Computed values

Calculations on hydrogen at the Σ5 (310)[001] symmetric tilt grain boundary in fcc gold (one segregated atom for every 0.54 nm² of boundary) with RPBE (remark: the same calculation in r2SCAN missed its lab check) yield an impurity segregation energy at the preferred site with respect to an interstitial position in bulk Au (negative = exothermic) of -0.35 eV.